Simulation summary

Compound	Symmetry	Case	Functional	Remark	Result
CsRbAuP	Ama2	(010) surface, 11.4 Å film	HISS	-	work function 2.15 eV
(100)-oriented orthorhombic V2MoB4 surface	Immm	4.5 Å thick layer	r2SCAN+SOC	-	density of states within about 0.2 eV of the Fermi level 0.303 states/eV per atom
(100)-oriented tetragonal HfZr2Ga2 surface	P4/mbm	10.8 Å thick layer	DFT-LDA	doubtful: it includes the strain energy of another functional's geometry	surface energy 2.35 J/m²
tetragonal Hf2TiNi	P4/mmm	-	r2SCAN meta-GGA	-	lattice constant a 3.122 Å; lattice constant c 7.203 Å; density 10.97 g/cm³; mean distance to the nearest neighbour 2.794 Å; mean distance from Hf to its 13 nearest neighbours 2.964 Å
trigonal Ti6ZnAs2	P31m	point defect Ti_{Zn}⁰, 54 atoms per supercell	HSE06 hybrid DFT	-	density of states within about 0.4 eV of the Fermi level 0.521 states/eV per atom
tetragonal Cu2PdGeSe4	I-42m	point defect P_{Se}, 1/16 substitution	r2SCAN+rVV10	doubtful: it includes the strain energy of another functional's geometry	substitution energy 0.37 eV
(001)-oriented orthorhombic Nb6Mo5Rh surface	Immm	13.5 Å thick layer	r2SCAN meta-GGA	-	work function 4.55 eV
tetragonal LaScP	I4/mmm	-	GGA-PBEsol	-	bulk modulus 74 GPa
(010)-oriented orthorhombic Y3Pt2PdIn2Sn surface	Amm2	13.3 Å thick layer	GGA-PBEsol	-	work function 3.60 eV
orthorhombic ZrSi2 (zirconium disilicide)	Cmcm	-	r2SCAN meta-GGA	-	density of states within about 0.2 eV of the Fermi level 0.233 states/eV per atom
TmSeO3Cl	Pnma	(010) surface, 6.9 Å film	GGA-PBEsol	-	surface energy 0.37 J/m²
La2PdPtGa4Al8	I4/mmm	-	HSE06 hybrid DFT	-	volume 18.9 Å³ per atom
MnCo2Al	P4/mmm	neutral Al vacancy, 32-atom cell	HSE06 hybrid DFT	-	density of states within about 0.4 eV of the Fermi level 0.410 states/eV per atom; spin polarisation near the Fermi level -28.98 %; net spin moment of the cell 49.12 μB; largest spin moment on one atom 3.661 μB
orthorhombic Au4In2SnSb	Pmm2	-	r2SCAN+D3(BJ)-ATM	-	volume 21.5 Å³ per atom
orthorhombic Pt2Ni3Cu2Al7	Amm2	-	GGA-PBEsol	-	volume 12.8 Å³ per atom
(110)-oriented tetragonal TaNb2W3 surface	P4/mmm	9.1 Å thick layer	r2SCAN+SOC	-	density of states within about 0.2 eV of the Fermi level 0.762 states/eV per atom
(100)-oriented tetragonal La2Mn2O3Se2 surface	I4/mmm	4.0 Å thick layer	WC	not the ground state	electron affinity 3.69 eV
Hf3Nb3Pd4Al6	Amm2	-	HSE06 hybrid DFT	-	formation energy -0.47 eV per atom
tetragonal Mn2Pt10AsP	I4/mmm	-	PBEsol+DMFT	-	theoretical band gap 0.00 eV
(110)-oriented tetragonal Fe3PtNi2 surface	P4/mmm	5.5 Å thick layer	GGA-PBEsol	-	magnetic moment 1.77 μB per atom
hexagonal ZrAuZn4	P6/mmm	-	GGA-PBEsol	-	density of states within about 0.4 eV of the Fermi level 0.394 states/eV per atom
(110)-oriented orthorhombic Ti3V surface	Cmcm	10.8 Å thick layer	HSE06 hybrid DFT	doubtful: it includes the strain energy of another functional's geometry	surface energy 2.22 J/m²
monoclinic Cu2Al2S3Te	C2	-	GGA-PBEsol	-	elastic Debye temperature 339.6 K
GaAl7N8	Fmm2	neutral N vacancy (site 2 of 5), 64-atom cell	DFT-LDA	-	theoretical widest gap near the Fermi level 2.045 eV; theoretical gap between filled and empty levels 0.304 eV
LaPdGeP	P4/nmm	-	r2SCAN meta-GGA	-	density of states within about 0.2 eV of the Fermi level 0.453 states/eV per atom
(10-10)-oriented hexagonal Ti3Ni3Ge2Si surface	P-62m	21.3 Å thick layer	BEEF-vdW	-	work function 3.92 eV
triclinic Pt6AgAu3Cu4	P1	-	PET-OMAD-S (machine-learned potential)	-	shear modulus (Hill average) 43.08 GPa; Young's modulus (Hill average) 120.4 GPa; highest zone-centre vibration of the computed cell 204.6 cm⁻¹; energy of mixing from Pt3Ag2Cu2 and Pt3Au2Cu2 in the C2/m structure -1.924 meV/atom; Poisson's ratio (Hill average) 0.397; longitudinal speed of sound in a polycrystal 3.818 km/s
hexagonal NbSe2 (niobium diselenide)	P6_3/mmc	point defect Lu_{Nb} (site 2 of 2), 1/12 substitution	HSE12	-	density of states within about 0.4 eV of the Fermi level 0.456 states/eV per atom
NbTa5W3	Imm2	-	vdW-DF-cx	doubtful: it includes the strain energy of another functional's geometry	energy of mixing from NbW8 and NbTa8 in the I4/mmm structure -54.38 meV/atom
V2Pd5	C2/c	-	r2SCAN meta-GGA	-	shortest distance between two atoms 2.644 Å
tetragonal YSc2Ir3	P4/mmm	-	SOGGA	doubtful: it includes the strain energy of another functional's geometry	formation energy -0.84 eV per atom
(001)-oriented orthorhombic Ru4Ni surface	Immm	19.6 Å thick layer	vdW-DF-cx	-	density of states within about 0.2 eV of the Fermi level 1.073 states/eV per atom